Crystal & Symmetry & Case & Functional & Remark & Result \\
\hline
monoclinic ZrO2 & P21/c & N on O's site next to Nb on Zr's site, charge -1, spin 1/2, on the O site with 4 Zr at a mean 2.21 Å, about C1 symmetry, nucleus: Nb with 6 O at 2.03 to 2.28 Å and 1 N at 2.04 Å, part of the defect and with the most spin & DD-PBE0 on HSE06 geometries & transition-metal guests' couplings missed their lab check; much of the isotropic part may be the PAW potential's error; the PAW potential put a test molecule's isotropic part far off; the orbital term is left out, and may be large & isotropic HFCC of niobium-93 -242 MHz \\
oxygen vacancy in amorphous gallium–zinc oxide (Ga:Zn atomic ratio 5:1) & - & 174-atom sample no. 5 & r2SCAN + transition-state theory & a learned potential made the glass; not checked against measurements; corrected for the glass's own relaxation & lg(D / cm² s⁻¹) at 100 °C for q = +2 -20.2; lg(D / cm² s⁻¹) at 200 °C for q = +2 -16.4; lg(D / cm² s⁻¹) at 300 °C for q = +2 -13.9; lg(D / cm² s⁻¹) at 400 °C for q = +2 -12.1 \\
aqueous reaction with reactants NH$_2$OH and SiH$_2$(OH)(SbH$_2$) and products SiH$_2$(OH)(ONH$_2$) and SbH$_3$ & - & undissociated molecules at 1 mol/L in pure water, no explicit solvent & DLPNO-CCSD(T)/CBS//B3LYP-D4 plus ωB97M-V/SMD solvation & checked against only a few measurements & Δ$_r$G(25 °C) -71.1 kJ/mol \\
InP (indium(III) phosphide) & No. 216 & In-site Mn at a perfect 60° dislocation with In core, Burgers vector 1/2⟨110⟩, line along ⟨110⟩, glide plane (111), core structure: glide set, with a 5/7 ring and a single period, one defect per 16.7 Å of line & HSE06 on r2SCAN geometries & the same calculation in r2SCAN missed its lab check in Si; includes the potential of a charged line, which depends on the cell & defect–dislocation binding energy at E$_F$ = E$_V$ + 0.24 eV, positive for attraction 0.38 eV; defect–dislocation binding energy at E$_F$ = E$_V$ + 1.2 eV, positive for attraction 0.34 eV \\
ordered In$_{0.25}$Al$_{0.75}$P & No. 215 & substitutional Sb on the Al site, an ordered alloy & r²SCAN & - & number of unpaired electrons (q = +2) 0.0; number of unpaired electrons (q = +1) 1; number of unpaired electrons (q = 0) 0.0; number of unpaired electrons (q = -1) 1; m$_{loc}$(Sb), q = +1, PAW-sphere projection 0.10 μ_B; m$_{loc}$(Sb), q = -1, PAW-sphere projection 0.20 μ_B \\
β-Si3N4(0001) with 6.0 NH2 and 6.0 NH per nm² & - & gain peak (mostly the C-H stretch of CH3 bonded to N) in the infrared difference spectrum (after less before, reacting groups only, field normal to the surface, 20 cm-1 line width) of the step N-Hf(NH2)(NEtMe)2* + NH3 → N-Hf(NH2)2(NEtMe)* + HNEtMe (earlier: Hf(NEtMe)4 binds at N-H and loses NEtMe as HNEtMe, then NH3 replaces the grafted group's NEtMe with NH2, releasing HNEtMe), 1.5 nm² cell & r2SCAN+rVV10 & not checked against measurements; the product may have lower forms & IR intensity gain per cell, expressed as a single line of equal peak height 40 km/mol \\
monoclinic hafnium dioxide & No. 14 & pair made of substitutional In on the Hf site and the H interstitial, charge -1, spin 1/2, about C1 symmetry, nucleus: Hf with 7 O at 2.07 to 2.25 Å, 3.2 Å from the atom with the most spin & r2SCAN on HSE06 geometries & this charge is never the stable one & integrated spin magnetization in the atom's Voronoi volume 0.153 electrons \\
Ir(C2H4) adsorbed on Ir(111) precovered with 5.8 N per nm² & - & 1.03 nm² cell & rev-vdW-DF2 & - & Bader charge on the adsorbate (net) 0.75 e; change in work function due to adsorption -1.07 eV; highest unscaled harmonic adsorbate frequency ω$_{max}$ 3115 cm^-1 \\
the reaction CH3CH(CH3)NH2* → CH3CH(CH3)NH* + H* on Ni/Si-terminated NiSi(010) (axes b < a < c) & - & - & harmonic transition-state theory on RPBE//rev-vdW-DF2 & - & log10 of the rate constant of the forward reaction in s⁻¹ at 200 °C 7.1; log10 of the rate constant of the forward reaction in s⁻¹ at 300 °C 8.1; log10 of the rate constant of the forward reaction in s⁻¹ at 400 °C 8.8; lg(k$_{rev}$/s⁻¹) at 300 °C, site-normalised, unit coverages 6.2; log10 of the reactive sticking coefficient at 300 °C -3.9 \\
amorphous As2Se3 & - & one CH4 molecule, at one cell's bottleneck, centred 2.43 Å from the nearest atom of the undisturbed glass, closest contact H to Se 2.44 Å & r2SCAN+rVV10 & not checked against measurements; a learned potential made the glass; a lower path may be missing & gas permeation barrier, taken as the maximum insertion energy along the easiest path through the glass with respect to the free gas 0.78 eV; diffusion barrier (highest point on the lowest-barrier path through the glass, relative to the lowest-energy site) 0.97 eV; ΔE$_{ZPE}$ for the barrier to permeation 0.07 eV \\
SiH$_3$Cl* → SiH$_3$* + Cl* on the Si-terminated tetragonal MoSi$_2$(112) surface with 4.0 N(CH$_3$)$_2$/nm² preadsorbed & - & 1.24 nm² cell & r2SCAN+rVV10//rev-vdW-DF2 & the same calculation in rev-vdW-DF2 missed its lab check on clean surfaces' barriers; the barrier may be too low, as DFT didn't follow the whole path & activation energy from the adsorbed reactant 1.55 eV; apparent activation energy relative to the gas-phase reactant 1.21 eV \\
Rh(CO)$_2$ adsorbed on (110)-oriented, Al/Rh-terminated RhAl after predeposition of 11.9 Al atoms per nm² & - & 1.01 nm² cell & optB88-vdW//rev-vdW-DF2 & the same calculation in rev-vdW-DF2 missed its lab check on clean surfaces & E$_{form}$ using solid Rh and CH$_4$, H$_2$O and H$_2$ gases as references 1.73 eV; adsorption energy relative to that on the clean surface (positive = destabilized) -0.33 eV \\
the aqueous cleavage of the Si-O bond of Si(OH)3-OB(OH)2 (a cluster model of borosilicate glass) by HF with HCl & - & 3 further explicit waters, etchant at 1 mol/L, its parts already together, an alternative to the lowest path found, associative path & LC-ωPBE-D3(BJ)/SMD//B3LYP-D4 & this method missed its lab check & overall free-energy barrier ΔG‡ (25 °C, largest climb from the reactants or any earlier minimum) 56.2 kJ/mol \\
Ti at the Σ17 (410) symmetric tilt grain boundary about [001] in fcc Cu & - & 1.26 solute atoms per nm² & RPBE & the same calculation in r2SCAN missed its lab check & energy change on moving the solute from its most stable bulk Cu site to the most stable segregation site (negative if bound) -0.64 eV \\
the reaction Ru(acac)3(g) + 2 Al(CH3)3(g) → RuAl(s) + Al(acac)(CH3)2(g) + 5/2 CHCCCH(g) + 4 CO(g) + 21/2 H2(g) & - & acac: acetylacetonate & optB88-vdW//rev-vdW-DF2 & this method missed its lab check, putting depositions too far uphill & electronic energy of reaction 15.25 eV; reaction free energy ΔG(T = 200 °C, p$_i$ = 1 bar for each gas) 3.22 eV; reaction free energy ΔG(T = 300 °C, p$_i$ = 1 bar for each gas) 1.22 eV; reaction free energy ΔG(T = 400 °C, p$_i$ = 1 bar for each gas) -0.80 eV \\
OH-terminated α-cristobalite SiO$_2$(101) with 4.9 single Si-OH groups per nm² & - & band of the bend of OH bonded to Si (mixed with the Si-O stretch of OH bonded to Si; motion of the slab's own bonds; the higher in wavenumber of 2 such; one mode per cell) at the reacting site after the step O-H* + MoOCl4 → O-MoOCl3* + HCl, 1.6 nm² cell & r2SCAN+rVV10 & such values missed their lab check in r2SCAN+rVV10; the product may have lower forms & harmonic vibrational wavenumber ν̃ 949 cm^-1 \\